DFT results

PBEsol+U gives Sc3PO7 [R3m] a hole effective mass (harmonic mean over directions) of 2.829 m_0.

DFT (PBEsol) predicts that AgBiO2 [P6_3/mmc] has a V/N of 18.1 Å^3/atom.

GFN1-xTB (tight binding) predicts that WMo3S8 [P-6m2] (+2% biaxial strain in (0001), no Poisson relaxation) (remark: doubtful: it relaxed to a cell whose proportions differ from the given one's by over 8%) has an energy difference ΔE with respect to the unstrained lattice of 8.706 meV/atom and an average in-plane stress (tensile positive) of 3.818 GPa.

DFT (PBE) gives rock salt ZrN (remark: without LO-TO splitting) a highest Γ-point phonon frequency of 478 1/cm.

DFT (PBEsol) predicts that Hg5Se4Te [I-4m2] (+1% [001] uniaxial strain) has a V/N of 30.0 Å^3/atom.

GW (G0W0 from PBEsol) predicts that GeSiS2Se2 [C2] (+0.5% [001] uniaxial strain) has a theoretical energy gap of 2.77 eV.

PET-OMat-S+D3(BJ) (machine-learned potential) predicts that In2Ga2Se3Te [P3m1] has an incompressibility of 28 GPa.

MACE-MPA-0+D3(BJ) (machine-learned potential) predicts that RbScH4 [I-4m2] has a formation energy from the elements of -0.26 eV per atom.

DFT (PBE) predicts that MgZr2O5 [Cmcm] (remark: doubtful) has a hole effective mass (harmonic mean over directions) of 1.201 m_0.

DFT (PBE) predicts that Mg2ZnS3 [P3m1] (remark: without LO-TO splitting) has a highest Γ-point phonon frequency of 376 1/cm.

HSE06@PBE predicts that YZn3PAs2 [P-6m2] has a theoretical energy gap of 1.38 eV.

DFT (LDA) gives Rb6GaAlO6 [Cm] a V/N of 18.2 Å^3/atom.

DFT (r2SCAN) gives CuBi [P6_3/mmc] a DOS within ~0.2 eV of EF of 0.392 states/eV per atom and a Fermi velocity averaged over the Fermi surface of 9.094 10⁵ m/s.

DFT (r2SCAN) gives Ca3ZnCrO6 [R-3c] a net spin moment of 0.00 μB per atom.

DFT (LDA) gives RePtSb [F-43m] (using the MnPtSb cell parameters) a DOS within ~0.2 eV of EF of 1.760 states/eV per atom, a Fermi velocity averaged over the Fermi surface of 2.372 10⁵ m/s, a DOS spin polarization near EF of -4.63 % and a maximum local spin moment of 0.457 μ_B.

DFT (PBEsol) gives TaWC2 [R-3m] (+1.6% axial strain along [1-100] at fixed cross-section) a theoretical energy gap of 0.00 eV.

PW91 gives Ga2NAs [P3m1] (on the lattice of Ga2NP) a DOS within ~0.2 eV of EF of 0.122 states/eV per atom.

WC gives TiCu [R-3m] a theoretical energy gap of 0.00 eV.

DFT (PBE) gives La5Fe3Al2 [I2_13] a theoretical band gap on the k-point mesh, which may exceed the true gap (0 if below 0.1 eV) of 0.00 eV.

PET-OMAD-S (machine-learned potential) predicts that CdHgZn2Te4 [R3m] (+1.5% biaxial strain in the (0001) plane) has a V/N of 31.8 Å^3/atom.

DFT (PBEsol) gives MgLaGa [P-62m] a formation energy from the elements of -0.48 eV per atom.

LAK predicts that YScO3 [P6_3/mmc] ((0001) in-plane biaxial strain of -1.5%) has an energy difference ΔE with respect to the unstrained lattice of 5.559 meV/atom and an average in-plane stress (tensile positive) of -4.744 GPa.

MACE-MPA-0 (machine-learned potential) predicts that a freestanding sheet of CaI2 has a lowest ω_opt(Γ) (< 0 if imaginary) of 63.10 1/cm.

DFT (PBE) gives ScGe2SbS5 [P3m1] (remark: doubtful) an electron effective mass of 0.77 m_0.

PBEsol+U predicts that CsCl-type LiAg [Pm-3m] has a theoretical energy gap of 0.00 eV.

PET-OMat-S (machine-learned potential) gives Zr3Co3Ge2Si [P-6] an incompressibility of 156 GPa.

HSEsol gives Y2Te2S [R-3m] a theoretical smallest direct gap of 1.313 eV.

DFT (LDA) gives TiMoS4 [P2/m] a formation energy from the elements of -1.20 eV per atom.

hybrid DFT (HSE06) predicts that HfGeSi4O12 [C2] (external pressure of 6 GPa) has a theoretical smallest direct gap of 6.559 eV.

PET-OMAD-S+D3(BJ) (machine-learned potential) gives InB7N8 [Amm2] a formation energy from the elements of -0.84 eV per atom.

PBE+D3(BJ) gives AlPS2Te2 [C2] a V/N of 28.5 Å^3/atom.

PET-OMat-S (machine-learned potential) gives Ti2NBr [P-6m2] (+1% biaxial strain in the (0001) plane) an energy difference ΔE with respect to the unstrained lattice of 2.787 meV/atom and an average in-plane stress (tensile positive) of 3.190 GPa.